DFT results

LaLuCr2CSi2 in Cmcm by r²SCAN => mean distance from Lu to its nearest neighbour 2.336 Å